DFT results

orthorhombic Hg₂Mn₂S₃Te (Pmmm)
functional: r2SCAN
remark: not the ground state
formation energy: -0.4 eV/atom

tetragonal AgBi₂Ca (P4/nmm)
functional: LDA
stiffness matrix element C33: 78.06 GPa
stiffness matrix element C44: 16.77 GPa
Poisson's ratio (Voigt–Reuss–Hill average): 0.334
speed of sound (longitudinal, polycrystalline): 3.056 km s⁻¹
speed of sound (shear waves, polycrystal): 1.526 km s⁻¹
Debye temperature from elastic wave velocities: 173.2 K

cubic MoRu₁₂ (Im3̄)
functional: PET-OMat-S (machine-learned potential)
mean atomic volume: 14 Å³ per atom

MgBe3Ge4P8 (C2), -1.5% biaxial strain in the (001) plane
functional: HSE06
a: 7.361 Å
lattice parameter b: 10.41 Å
lattice constant c: 7.545 Å
crystallographic density D_x: 3.385 g cm⁻³
average nearest-neighbour interatomic distance: 2.210 Å
shortest P nearest-neighbour distance: 2.126 Å

orthorhombic AgAu₄PbSn₂ (Pmm2)
functional: PBEsol
mean atomic volume: 21 Å³ per atom

rhombohedral Be₂Mg₂Te₅Zn (R3m), pressurized to 2 GPa
functional: MS2
electronic density of states near the Fermi level (within about 0.2 eV): 0.238 states/eV per atom

tetragonal O (P4₂/mnm)
functional: SCAN+rVV10
maximum local spin moment: 0.832 μB

Mg4HgPbSe4Te2 (Cm), +3% biaxial strain in the (010) plane, other dimensions held
functional: r2SCAN
harmonic average of the effective mass of holes over crystal directions: 0.924 m₀
strain energy per atom: 14.10 meV atom⁻¹
average in-plane stress (σ_xx + σ_yy)/2 (tensile > 0): 2.351 GPa

monoclinic GePt₅ (C2/m)
functional: MACE-MPA-0 (machine-learned potential)
bulk modulus B_0: 217 GPa

PdPbF6 (R-3m)
functional: N12
polycrystalline shear modulus in the Voigt-Reuss-Hill approximation: 12.76 GPa
VRH Young's modulus: 35.73 GPa
stiffness matrix element C11: 64.22 GPa
stiffness matrix element C12: 54.69 GPa
stiffness matrix element C13: 45.66 GPa

monoclinic GeMg₃O₈Sn₄ (Pm), pressurized to 6 GPa
functional: rev-vdW-DF2
mean atomic volume: 14 Å³ per atom

tetragonal Co₂Ru₃ (I4/mmm), +1.2% uniaxial deformation along [001]
functional: PET-OMat-S (machine-learned potential)
mean atomic volume: 13 Å³ per atom

Fe5Pt2PdNi2 (P4/mmm)
functional: MACE-MPA-0 (machine-learned potential)
stiffness matrix element C44: 109.1 GPa
Poisson's ratio (Voigt–Reuss–Hill average): 0.310
speed of sound (longitudinal, polycrystalline): 5.208 km s⁻¹
speed of sound (shear waves, polycrystal): 2.731 km s⁻¹
Debye temperature from elastic wave velocities: 385.3 K

tetragonal Nb₇Sn (I4/mmm)
functional: GFN1-xTB (tight binding)
mean atomic volume: 18 Å³ per atom

Y6Cu6InGe2 (C2/m)
functional: PBEsol
mean atomic volume: 20 Å³ per atom

tetragonal CoCu₄Ni₅ (P4/mmm), uniaxial strain ∥ [100]: -2.4%, transverse dimensions constant
functional: PBEsol
remark: doubtful
spin polarization around the Fermi energy: -31.61 %
strain energy per atom: 7.353 meV atom⁻¹

triclinic ordered NiBr₀.₅Cl₁.₅ (P1̄), P1̄ configuration, 43% heteroatomic pairs
functional: SevenNet-0 (machine-learned potential)
remark: doubtful: it includes the strain energy of another functional's geometry
formation energy: -0.5 eV/atom

trigonal FeO₆RuSr (P3̄1m)
functional: HSE06
remark: doubtful: the run may have ended in a false, metastable or unconverged electronic or spin state
theoretical band gap E_g: 0.0 eV

tetragonal Ce₂CuRuSi₂ (P4̄m2), biaxially strained by +1.5% in the (001) plane
functional: PBEsol
magnetic moment: 0.2 μ_B/atom

monoclinic Co₃Sn₄ (C2/m), NSP calculation
functional: PBEsol
electronic density of states near the Fermi level (within about 0.4 eV): 1.003 states/eV per atom
energy relative to the ferromagnetically initialized state: 2.51 meV per Co atom

TaSn (I4/mmm), on the lattice of VSn
functional: PBEsol
theoretical band gap E_g: 0.0 eV

trigonal ordered Sn₀.₅Ge₁.₅C (P3m1)
functional: LDA (VWN)
electronic density of states near the Fermi level (within about 0.2 eV): 0.124 states/eV per atom

cubic N₂TlV (Fd3̄m)
functional: SG4
lowest zone-centre optic mode frequency (negative when imaginary): -154.1 cm^-1
extraordinary minus ordinary refractive index: 0.000

cubic AuY₂Zn (Fm3̄m)
functional: PBEsol
formation energy: -0.6 eV/atom